Relaxed structures from a DFT study of these cases:
- an O vacancy with added H near the interface of amorphous ZrO2 on amorphous Al2O3
- an O vacancy near the interface of amorphous ZrO2 on amorphous Al2O3

They can include metastable forms and reference structures, such as a clean host or a free molecule. Learned potentials proposed many of the starting structures, and made any amorphous part.

A periodic cell (Al52HO157Zr40, charge +3), relaxed in r2SCAN:
250
Lattice="11 0 0 0 11 0 0 0 23.5601" pbc="T T T"
Al 3.266 7.137 0.141
O 0.72 4.476 0.204
Zr 0.03 6.518 0.277
Zr 4.634 2.188 0.408
O 7.124 7.272 0.415
Zr 1.111 9.458 0.372
O 2.346 0.119 0.605
O 9.598 3.07 0.578
O 3.73 5.407 0.572
Zr 8.139 1.74 0.824
O 8.871 10.863 0.908
Zr 8.045 8.931 1.04
O 10.076 8.238 1.102
Zr 4.509 9.961 1.098
O 1.705 7.542 1.301
O 4.407 7.77 1.443
O 7.412 4.988 1.58
O 0.872 1.912 1.665
O 6.392 9.916 1.779
Zr 5.331 5.753 1.909
O 4.393 1.016 1.993
O 4.998 3.619 1.982
O 10.191 5.79 2.14
Zr 0.03 3.75 2.216
O 0.749 9.82 2.397
O 7.032 1.507 2.584
Zr 2.094 0.568 2.779
O 3.341 9.836 2.766
O 1.644 4.324 3.084
Zr 10.6 8.137 3.1
O 8.489 9.016 3.113
Zr 2.953 7.909 3.313
Zr 8.31 5.324 3.371
O 3.929 6.125 3.399
O 6.654 6.691 3.363
Zr 5.214 2.341 3.557
O 9.509 3.592 3.617
Zr 7.335 10.725 3.667
O 1.184 7.115 3.948
O 3.336 1.547 4.122
O 9.088 0.731 4.158
O 6.939 3.871 4.181
O 9.353 6.971 4.392
O 0.991 0.751 4.478
O 5.946 9.454 4.479
Zr 2.696 4.941 4.642
O 4.422 3.85 4.682
Zr 7.425 7.888 4.889
Zr 8.366 2.487 5.002
O 10.83 8.988 5.016
O 6.508 1.336 5.114
O 3.378 8.291 5.268
Zr 10.402 10.873 5.514
O 8.341 9.752 5.595
O 1.804 3.362 5.651
O 7.504 5.934 5.689
Zr 2.372 1.395 5.983
Zr 5.835 4.686 5.967
Zr 10.895 7.125 6.04
O 1.577 5.884 6.146
Zr 4.742 9.396 6.212
O 4.166 0.377 6.326
O 10.026 1.965 6.288
O 10.166 5.163 6.295
O 4.137 5.822 6.444
O 7.671 3.429 6.695
O 6.498 8.267 6.69
O 1.319 10.86 6.783
O 4.836 3.205 7.177
Zr 0.713 4.102 7.203
O 1.079 8.064 7.439
Zr 5.76 1.39 7.453
Zr 8.468 5.235 7.534
Zr 2.865 6.884 7.624
O 9.323 7.335 7.633
Zr 7.809 9.668 7.577
O 9.92 10.44 7.558
O 7.777 0.786 7.666
O 1.571 2.317 7.933
O 6.405 5.278 7.962
O 3.738 8.716 8.023
O 5.823 10.325 7.967
Zr 9.539 1.6 8.261
O 9.984 3.727 8.435
Zr 0.744 9.855 8.422
O 1.518 5.449 8.535
O 4.004 1.009 8.938
Zr 5.06 4.216 8.993
O 6.178 2.433 9.215
O 4.054 6.057 9.414
O -0.001 0.728 9.524
O 8.403 9.296 9.506
O 8.58 5.582 9.568
Zr 4.313 10.046 9.572
Zr 2.238 1.766 9.789
O 3.192 3.628 9.795
O 2.182 10.41 9.844
Zr 9.463 7.446 9.888
O 0.056 8.707 10.031
O 8.925 2.164 10.137
O 5.78 8.497 10.189
O 2.269 7.403 10.349
Zr 2.108 5.329 10.469
Zr 9.588 4.056 10.599
O 0.788 3.729 10.661
O 5.829 10.957 10.731
O 5.556 4.07 11.047
Zr 5.596 1.908 11.085
O 10.628 6.067 11.106
Zr 4.45 7.27 11.069
Zr 7.295 9.62 11.181
Zr 10.183 0.85 11.452
O 3.694 1.59 11.501
Zr 1.548 8.978 11.526
O 3.672 9.119 11.504
O 8.449 7.825 11.591
O 1.263 1.452 11.783
O 8.227 0.336 11.956
O 8.205 4.486 12.15
Al 6.478 4.854 12.246
O 3.232 5.918 12.245
O 6.128 6.584 12.242
O 10.14 2.739 12.29
O 10.919 10.093 12.301
Al 0.847 3.193 12.382
Al 2.703 1.244 12.934
O 6.459 2.11 12.929
Al 10.744 6.297 12.867
Al 7.554 7.343 13.092
O 1.091 7.481 13.059
O 6.995 9.09 13.175
O 0.653 4.805 13.265
O 2.085 10.474 13.41
Al 8.12 1.358 13.5
O 2.19 2.922 13.566
O 9.084 6.317 13.742
Al 2.615 6.638 13.764
O 4.175 0.668 13.938
O 9.814 0.732 13.89
Al 8.354 4.531 14.045
O 6.562 4.641 14.026
Al 0.298 10.644 14.046
O 3.519 8.187 14.196
Al 5.617 1.538 14.389
Al 3.525 10.004 14.394
O 8.657 2.84 14.47
O 7.04 0.49 14.723
Al 1.524 4.096 14.846
O 4.272 5.892 14.811
Al 6.942 9.729 14.802
O 6.775 7.286 14.904
O 0.871 1.165 15.092
Al 10.228 2.096 15.094
Al 4.968 7.558 15.1
Al 5.329 4.6 15.249
O 1.871 5.867 15.316
O 5.252 9.501 15.394
O 10.866 9.596 15.422
O 5.174 2.841 15.515
O 10.854 3.828 15.56
O 8.28 9.144 15.815
O 8.371 5.163 15.992
Al 8.218 7.289 16.041
O 3.041 10.655 16.036
Al 2.215 1.326 16.2
O 2.383 3.175 16.177
O 10.031 6.985 16.413
O 9.634 1.197 16.5
Al 10.11 5.151 16.507
Al 9.376 10.39 16.564
Al 2.807 6.46 16.735
Al 0.081 8.391 16.689
O 4.338 7.46 16.819
O 5.691 4.896 17.034
Al 4.6 10.292 16.96
O 5.3 0.797 17.292
Al 5.455 2.474 17.278
Al 7.408 4.711 17.416
O 1.593 7.699 17.393
O 7.215 2.889 17.458
H 2.377 10.157 17.479
O 7.347 7.116 17.629
Al 8.437 1.635 17.684
O 10.39 9.641 17.847
O 8.021 10.939 17.788
O 2.465 1.474 17.926
Al 2.522 3.345 17.961
O 3.072 5.223 17.96
Al 5.65 7.649 18.017
O 10.079 4.647 18.157
O 5.554 9.384 18.175
O 2.709 9.947 18.381
O 4.321 3.177 18.535
Al 4.761 4.985 18.644
Al 6.951 10.196 18.935
Al 1.971 8.422 18.991
O 7.753 5.079 19.088
O 9.123 2.107 19.211
O 1.235 3.629 19.189
O 5.261 6.572 19.305
Al 8.054 6.917 19.433
Al 2.617 0.487 19.486
Al 0.135 5.048 19.515
Al 10.639 10.376 19.495
O 0.805 0.656 19.739
Al 8.828 3.818 19.749
O 7.696 8.777 19.655
O 9.75 6.794 19.818
O 0.609 8.972 19.941
O 1.168 6.337 20.134
O 6.681 0.432 20.211
O 3.078 7.906 20.188
Al 0.972 2.321 20.423
O 5.283 4.436 20.388
O 2.72 1.98 20.48
Al 3.937 3.202 20.631
O 3.749 10.598 20.648
O 9.404 10.824 20.63
Al 8.258 1.286 20.658
O 10.234 4.17 20.804
Al 10.961 7.572 20.759
O 7.759 3.054 20.924
Al 2.72 6.314 21.081
O 7.236 6.883 21.085
Al 5.687 6.039 21.184
Al 5.27 0.255 21.4
O 2.947 4.518 21.365
Al 7.259 8.62 21.389
Al 3.973 8.862 21.402
O 5.057 2.204 21.583
O 5.677 9.342 21.59
Al 6.389 3.407 21.87
O 4.323 6.924 21.951
O 0.448 2.423 22.129
O 8.406 1.152 22.413
O 0.1 8.051 22.426
O 8.404 9.239 22.53
Al 9.417 10.715 22.53
Al 10.332 3.818 22.648
O 6.375 5.032 22.565
O 1.929 6.321 22.689
O 9.415 5.472 22.961
O 3.12 8.909 23.041
O 0.13 10.956 22.983
O 5.055 0.279 23.179
Al 2.474 4.524 23.162
O 2.767 2.749 23.429
Al 1.271 1.484 23.491
O 6.573 2.672 23.514
Al 7.731 5.694 23.512

A periodic cell (Al52HO157Zr40, charge +1), relaxed in r2SCAN:
250
Lattice="11 0 0 0 11 0 0 0 23.5601" pbc="T T T"
Al 3.246 7.143 0.105
O 0.689 4.488 0.176
Zr 0.001 6.528 0.232
Zr 4.61 2.225 0.408
Zr 1.082 9.462 0.372
O 9.582 3.08 0.537
O 7.075 7.258 0.489
O 2.311 0.131 0.597
O 3.708 5.415 0.562
Zr 8.115 1.765 0.823
O 8.829 10.876 0.965
O 10.066 8.259 1.096
Zr 8.019 8.933 1.073
Zr 4.487 9.98 1.072
O 1.669 7.546 1.29
O 4.38 7.786 1.414
O 7.411 4.982 1.577
O 0.845 1.92 1.666
O 6.36 9.919 1.785
Zr 5.334 5.782 1.872
O 4.364 1.045 1.986
O 4.988 3.647 1.995
O 10.173 5.812 2.13
Zr 0.008 3.77 2.182
O 0.752 9.812 2.403
O 7.007 1.524 2.583
O 3.336 9.855 2.742
Zr 2.089 0.584 2.773
O 1.615 4.322 3.087
Zr 10.605 8.102 3.088
O 8.483 9.009 3.127
Zr 2.945 7.92 3.281
Zr 8.291 5.322 3.371
O 3.922 6.136 3.374
O 6.645 6.691 3.37
Zr 5.207 2.367 3.564
O 9.494 3.588 3.591
Zr 7.337 10.744 3.66
O 1.197 7.089 3.942
O 3.329 1.569 4.118
O 9.094 0.731 4.15
O 6.933 3.876 4.199
O 9.354 6.961 4.391
O 0.999 0.75 4.479
O 5.967 9.463 4.48
Zr 2.685 4.963 4.628
O 4.415 3.872 4.702
Zr 7.435 7.894 4.891
Zr 8.367 2.486 5.007
O 10.843 8.976 5.002
O 6.526 1.336 5.105
O 3.384 8.345 5.207
Zr 10.409 10.865 5.51
O 8.36 9.755 5.599
O 1.822 3.372 5.654
O 7.504 5.939 5.703
Zr 2.381 1.395 5.99
Zr 5.824 4.707 6.002
Zr 10.91 7.133 6.052
O 1.603 5.897 6.163
Zr 4.745 9.401 6.202
O 4.183 0.381 6.295
O 10.028 1.947 6.279
O 10.19 5.167 6.293
O 4.162 5.876 6.451
O 7.699 3.431 6.703
O 6.51 8.273 6.687
O 1.332 10.854 6.778
O 4.861 3.213 7.21
Zr 0.74 4.108 7.214
Zr 5.757 1.384 7.5
Zr 8.489 5.23 7.534
O 1.091 8.066 7.456
O 9.343 7.34 7.615
Zr 7.819 9.676 7.576
O 9.938 10.443 7.553
O 7.786 0.791 7.686
Zr 2.875 6.882 7.683
O 1.578 2.315 7.932
O 6.427 5.257 7.995
O 3.75 8.723 8.009
O 5.831 10.322 7.957
Zr 9.562 1.597 8.268
O 10.01 3.72 8.419
Zr 0.765 9.87 8.443
O 1.551 5.431 8.549
O 3.976 0.984 8.868
Zr 5.103 4.177 9.06
O 6.168 2.383 9.277
O 4.104 6.038 9.432
O 0.011 0.72 9.533
O 8.44 9.306 9.488
O 8.631 5.587 9.559
Zr 4.324 10.052 9.577
Zr 2.27 1.775 9.796
O 3.222 3.631 9.819
Zr 9.504 7.45 9.883
O 2.202 10.418 9.85
O 0.085 8.719 10.043
O 8.957 2.173 10.135
O 5.816 8.511 10.163
O 2.308 7.415 10.28
Zr 2.126 5.349 10.505
O 0.829 3.716 10.648
Zr 9.641 4.055 10.606
O 5.85 10.963 10.702
O 5.619 4.035 11.105
O 10.71 6.076 11.077
Zr 4.512 7.266 11.064
Zr 5.686 1.89 11.233
Zr 7.324 9.633 11.162
Zr 10.203 0.857 11.483
O 3.759 1.562 11.493
O 3.703 9.112 11.484
O 8.499 7.838 11.562
Zr 1.578 8.964 11.552
O 1.319 1.451 11.772
O 8.22 0.385 11.949
O 8.29 4.466 12.128
O 3.278 5.935 12.208
O 6.214 6.584 12.174
O 10.198 2.74 12.285
Al 6.575 4.86 12.26
O 10.945 10.096 12.314
Al 0.902 3.188 12.379
Al 2.76 1.25 12.943
Al 10.822 6.3 12.853
O 1.175 7.475 13.032
O 6.448 2.084 13.08
Al 7.614 7.34 13.085
O 7.053 9.09 13.126
O 0.724 4.807 13.222
O 2.109 10.479 13.4
Al 8.123 1.363 13.549
O 2.233 2.914 13.564
O 9.165 6.332 13.672
Al 2.768 6.618 13.804
O 9.857 0.757 13.876
O 4.193 0.672 13.977
O 6.708 4.733 14.018
Al 8.473 4.575 14.11
Al 0.329 10.659 14.073
O 3.564 8.218 14.158
Al 3.537 10 14.388
O 8.692 2.849 14.478
O 4.421 5.947 14.637
O 7.127 0.423 14.731
Al 5.63 1.466 14.653
Al 6.988 9.665 14.777
Al 1.571 4.089 14.858
O 6.818 7.364 14.894
O 0.912 1.168 15.103
Al 10.265 2.124 15.107
Al 5.47 4.731 15.24
Al 4.953 7.578 15.161
O 2.004 5.838 15.278
O 5.286 9.507 15.348
O 5.204 3.014 15.438
O 10.879 3.839 15.513
O 10.881 9.644 15.465
O 8.301 9.171 15.834
O 8.46 5.245 15.96
Al 8.226 7.32 16.096
O 3.047 10.611 16.053
Al 2.259 1.315 16.212
O 2.419 3.153 16.193
O 9.999 7.09 16.417
O 9.674 1.214 16.515
Al 10.269 5.209 16.605
Al 9.372 10.417 16.56
O 5.336 0.941 16.689
O 4.335 7.475 16.84
Al 0.093 8.441 16.766
Al 4.681 10.36 16.837
O 5.869 4.89 17.043
Al 2.289 6.274 17.022
Al 5.514 2.607 17.172
O 7.273 2.857 17.452
Al 7.668 4.648 17.463
H 2.416 10.141 17.479
O 0.731 5.568 17.551
Al 8.511 1.655 17.725
O 7.324 7.226 17.662
O 7.997 10.982 17.796
O 2.564 1.449 17.934
O 10.335 9.701 17.886
Al 2.582 3.344 17.974
Al 5.6 7.734 18.021
O 9.6 4.388 18.103
O 3.221 5.173 18.074
O 5.536 9.53 18.159
O 2.601 9.952 18.426
O 4.438 3.134 18.532
Al 4.933 5.008 18.64
Al 1.887 8.396 18.918
Al 6.982 10.216 18.963
O 1.169 3.537 19.086
Al 0.143 5.04 19.203
O 7.57 5.096 19.192
O 9.096 2.067 19.302
O 5.32 6.644 19.349
Al 7.944 6.913 19.448
Al 2.567 0.488 19.495
Al 10.616 10.369 19.536
O 9.668 6.779 19.699
O 7.623 8.787 19.713
O 0.768 0.665 19.761
Al 8.798 3.848 19.757
O 0.549 8.937 19.957
O 6.644 0.454 20.222
O 1.087 6.272 20.154
O 3 7.905 20.169
Al 0.913 2.355 20.4
O 5.265 4.462 20.428
O 2.684 2.014 20.464
Al 3.921 3.221 20.606
Al 8.227 1.297 20.698
O 10.276 4.179 20.719
Al 10.883 7.496 20.697
O 3.708 10.617 20.663
O 9.365 10.802 20.673
O 7.78 3.085 21.006
Al 2.647 6.306 21.038
Al 5.656 6.078 21.198
O 7.228 6.903 21.185
Al 5.228 0.273 21.405
O 2.917 4.521 21.36
Al 7.199 8.638 21.432
Al 3.906 8.867 21.375
O 5.028 2.226 21.584
O 5.614 9.356 21.627
Al 6.351 3.448 21.864
O 4.273 6.951 21.944
O 0.412 2.416 22.123
O 8.328 1.109 22.446
O 0.002 8.008 22.38
Al 9.374 10.7 22.546
Al 10.306 3.837 22.575
O 6.307 5.057 22.608
O 8.341 9.244 22.581
O 1.904 6.336 22.681
O 9.378 5.474 22.931
O 3.067 8.926 23.031
O 0.08 10.952 23.006
Al 2.447 4.538 23.142
O 5.029 0.317 23.184
O 2.733 2.763 23.439
Al 1.236 1.498 23.487
O 6.546 2.698 23.517
Al 7.703 5.709 23.497

A periodic cell (Al52HO157Zr40, charge -1), relaxed in r2SCAN:
250
Lattice="11 0 0 0 11 0 0 0 23.5601" pbc="T T T"
O 0.717 4.492 0.136
Zr 0.035 6.538 0.201
Zr 4.634 2.22 0.44
Zr 1.119 9.453 0.372
O 2.316 0.132 0.537
O 9.605 3.073 0.513
O 3.843 5.343 0.545
O 7.016 7.195 0.52
Zr 8.125 1.753 0.787
O 9.966 8.201 1.046
Zr 7.986 8.869 1.052
Zr 4.453 9.974 1.062
O 8.552 10.9 1.403
O 1.421 7.602 1.483
O 4.355 7.717 1.465
O 0.844 1.92 1.639
O 7.449 4.952 1.603
O 6.268 9.774 1.785
Zr 5.399 5.731 1.937
O 4.319 1.02 2.003
O 5.016 3.617 2.034
O 10.208 5.78 2.126
Zr 10.998 3.776 2.166
O 0.629 9.918 2.329
O 6.942 1.593 2.557
O 3.223 9.81 2.683
Zr 2.046 0.586 2.754
Zr 10.679 8.089 3.009
O 1.633 4.301 3.058
O 8.483 8.944 3.113
Zr 2.972 7.868 3.28
Zr 8.339 5.34 3.405
O 3.954 6.094 3.413
O 6.678 6.695 3.38
Zr 7.431 10.773 3.43
Zr 5.186 2.339 3.618
O 9.509 3.577 3.595
O 1.24 7.04 4.014
O 3.293 1.564 4.12
O 9.07 0.73 4.198
O 6.958 3.925 4.218
O 9.425 6.973 4.368
O 0.969 0.761 4.462
O 6.071 9.582 4.476
Zr 2.669 4.941 4.62
O 4.415 3.871 4.732
Zr 7.495 7.953 4.877
O 10.943 8.994 4.92
Zr 8.357 2.499 5.037
O 6.493 1.442 5.144
O 3.467 8.392 5.154
Zr 10.409 10.835 5.525
O 1.788 3.382 5.648
O 7.563 5.984 5.691
O 8.507 9.658 5.658
Zr 2.341 1.404 5.979
Zr 5.857 4.758 5.991
Zr 10.99 7.155 6
O 1.663 5.899 6.192
Zr 4.799 9.463 6.163
O 4.162 0.433 6.326
O 10.049 1.966 6.282
O 10.242 5.205 6.291
O 4.206 5.922 6.486
O 7.747 3.484 6.717
O 6.524 8.319 6.666
O 1.309 10.857 6.763
O 4.906 3.283 7.212
Zr 0.767 4.148 7.249
O 1.13 8.103 7.428
Zr 5.77 1.439 7.486
Zr 8.533 5.298 7.531
O 7.803 0.825 7.646
Zr 7.84 9.701 7.589
O 9.944 10.477 7.593
Zr 2.915 6.917 7.703
O 9.38 7.356 7.653
O 1.605 2.332 7.924
O 5.849 10.366 7.946
O 6.465 5.338 7.962
O 3.776 8.767 7.975
Zr 9.573 1.641 8.257
O 10.037 3.775 8.437
Zr 0.766 9.886 8.461
O 1.553 5.497 8.573
O 4.058 1.057 8.946
Zr 5.142 4.279 9.043
O 6.228 2.473 9.245
O 0.025 0.778 9.525
O 4.126 6.106 9.474
O 8.404 9.316 9.511
O 8.594 5.627 9.566
Zr 4.328 10.076 9.558
O 3.26 3.668 9.742
Zr 2.247 1.812 9.817
O 2.213 10.487 9.797
Zr 9.48 7.476 9.91
O 0.089 8.717 10.037
O 8.953 2.208 10.125
O 5.782 8.531 10.206
O 2.322 7.447 10.339
Zr 2.184 5.348 10.511
Zr 9.602 4.112 10.634
O 0.896 3.726 10.653
O 5.839 10.988 10.718
Zr 5.587 1.93 11.108
O 5.574 4.086 11.093
O 10.647 6.073 11.108
Zr 4.462 7.342 11.167
Zr 7.302 9.652 11.214
Zr 10.171 0.934 11.469
O 3.672 1.645 11.488
O 3.669 9.208 11.471
O 8.469 7.874 11.604
Zr 1.553 8.98 11.611
O 1.268 1.467 11.801
O 8.204 0.391 11.936
O 8.215 4.493 12.128
O 3.243 5.918 12.236
O 6.176 6.601 12.235
O 10.189 2.846 12.251
Al 6.5 4.864 12.308
O 10.919 10.147 12.252
Al 0.906 3.228 12.399
O 6.433 2.126 12.945
Al 10.789 6.299 12.884
Al 2.717 1.236 12.953
O 1.129 7.492 13.028
Al 7.58 7.37 13.13
O 0.733 4.835 13.249
O 7.004 9.129 13.191
O 2.076 10.466 13.416
Al 8.089 1.394 13.515
O 2.219 2.913 13.59
O 9.118 6.319 13.677
O 4.221 0.635 13.839
O 9.842 0.88 13.759
Al 2.74 6.575 13.874
Al 0.261 10.728 14.013
O 6.608 4.627 14.063
O 3.62 8.17 14.052
Al 8.393 4.595 14.16
Al 5.597 1.528 14.416
Al 3.558 9.991 14.439
O 8.631 2.868 14.457
O 4.388 5.849 14.648
O 7.032 0.489 14.72
Al 1.546 4.106 14.912
O 6.798 7.301 14.888
Al 6.833 9.722 14.859
O 0.827 1.18 15.098
Al 10.213 2.164 15.089
Al 4.946 7.518 15.145
O 10.488 9.744 15.234
Al 5.387 4.607 15.329
O 1.978 5.821 15.355
O 5.164 9.501 15.418
O 10.831 3.857 15.516
O 5.211 2.806 15.584
H 1.52 8.269 15.752
O 8.099 9.179 15.946
O 8.41 5.22 15.978
O 3.038 10.762 15.966
Al 8.181 7.322 16.108
Al 2.156 1.29 16.248
O 2.367 3.134 16.201
O 9.96 7.116 16.328
Al 0.087 8.514 16.385
O 9.576 1.239 16.456
Al 9.283 10.422 16.526
Al 10.22 5.227 16.626
O 4.401 7.362 16.807
O 5.831 4.873 17.079
Al 2.206 6.382 17.177
Al 4.312 10.248 17.196
O 5.273 0.692 17.444
Al 5.484 2.37 17.353
Al 7.62 4.668 17.528
O 7.222 2.837 17.577
O 0.635 5.588 17.618
O 7.366 7.092 17.7
O 10.45 9.705 17.691
Al 8.516 1.669 17.755
O 8.055 10.982 17.855
O 2.439 1.482 17.958
Al 2.498 3.341 17.985
Al 5.627 7.594 18.002
O 9.517 4.361 18.103
O 3.143 5.107 18.087
O 5.545 9.319 18.211
O 2.941 9.955 18.407
O 4.375 3.11 18.598
Al 4.842 4.947 18.629
Al 2.151 8.418 18.808
Al 6.895 10.21 18.885
O 1.092 3.522 19.132
O 9.165 2.031 19.325
Al 0.088 5.058 19.274
O 7.576 5.095 19.294
Al 2.631 0.419 19.447
O 5.268 6.555 19.357
Al 10.7 10.293 19.355
Al 8.026 6.922 19.468
O 9.749 6.78 19.701
O 7.675 8.813 19.678
O 0.819 0.572 19.753
Al 8.767 3.797 19.773
O 0.665 8.906 19.799
O 6.684 0.382 20.275
O 1.075 6.143 20.342
O 2.973 7.908 20.316
Al 0.937 2.257 20.366
O 5.29 4.393 20.447
O 2.692 1.964 20.465
O 9.445 10.715 20.533
Al 3.917 3.179 20.592
Al 0.013 7.528 20.634
Al 8.263 1.222 20.684
O 10.183 4.2 20.759
O 3.724 10.627 20.773
O 7.763 2.958 20.999
Al 5.744 6.031 21.133
Al 2.673 6.287 21.076
O 7.264 6.948 21.171
Al 5.258 0.272 21.446
O 2.957 4.504 21.402
Al 7.226 8.682 21.38
Al 3.936 8.901 21.395
O 5.013 2.188 21.606
O 5.644 9.349 21.689
Al 6.34 3.417 21.817
O 4.393 6.901 21.951
O 0.42 2.387 22.091
O 0.093 8.065 22.346
Al 9.519 10.571 22.286
O 8.474 0.974 22.462
O 6.422 5.022 22.542
Al 10.329 3.838 22.552
O 8.366 9.261 22.59
O 2.026 6.377 22.802
O 9.404 5.497 22.966
O 3.153 8.877 23.097
O 0.042 10.921 23.06
O 5.102 0.323 23.237
Al 2.498 4.526 23.168
Al 1.255 1.512 23.467
O 6.567 2.672 23.488
O 2.751 2.752 23.469
Al 7.728 5.676 23.521
Al 3.529 7.07 23.557
